1. trigonal Li₂ZnO₂ (lithium zinc oxide) (space group P3̄m1, #164): r2SCAN, harmonic lowest optical phonon at Γ (negative if imaginary) by r2SCAN 174 cm⁻¹, highest phonon at Γ without the LO shift by r2SCAN 587 cm⁻¹, lowest phonon among the waves that double the cell (negative if imaginary) by r2SCAN 93 cm⁻¹, most imaginary phonon (negative, or 0 if there is none) by r2SCAN 0 cm⁻¹, top of the phonon spectrum by r2SCAN 716 cm⁻¹, mean phonon frequency by r2SCAN 383 cm⁻¹
2. HgUO4 (space group R-3m): r2SCAN+rVV10 net magnetic moment 0.00 μB per atom
3. YPd3H (space group Pm-3m): r²SCAN density 9.58 g/cm³, energy above competing phases 62 meV/atom, cohesive energy 4.45 eV/atom, states at Fermi level 0.24 per eV per atom
4. c-Na₃PSe₄: r²SCAN density 3.54 g/cm³, cohesive energy 3.00 eV/atom
5. tetragonal Sr-Ni-Cd compound SrNi₃Cd₅ (space group I4mm, #107): r²SCAN (remark: the magnetic order is undecided) net magnetic moment 0.02 μB per atom
6. KBaBi (space group P63/mmc): r2SCAN+rVV10 density 5.34 g/cm³, energy above competing phases -62 meV/atom, cohesive energy 2.84 eV/atom
7. CsBO(OH)2 (space group Cmm2): r²SCAN volume 14.3 Å³ per atom
8. cubic Nb₃Sn: anisotropic Eliashberg theory in PBEsol superconducting temperature by anisotropic Eliashberg theory 21.6 K [experimental value: superconducting temperature = 18.1 K (zero magnetic field)]
9. Cs2SiOS2 (space group C2/m): the Bethe-Salpeter equation (on r2SCAN's bands) total oscillator strength of the first bright exciton 0.39 per nm³, height of the lowest singlet exciton above the lowest triplet 151.0 meV, best-polarised oscillator strength of the first bright exciton 1.2 per nm³, binding energy of the lowest singlet exciton by the Bethe-Salpeter equation 1.113 eV, height of the first bright exciton above the lowest singlet 251 meV, separation of the lowest singlet from the first that isn't dark 251 meV
10. trigonal SnIF (space group P3m1, #156): r²SCAN net magnetic moment 0.00 μB per atom
11. trigonal Zr₂Te₃Br (space group P3m1, #156): rev-vdW-DF2 net magnetic moment 0.00 μB per atom
12. rhombohedral Cs₂AgCl (cesium silver chloride) (space group R3̄m, #166): HSE06 computed least direct gap 2.36 eV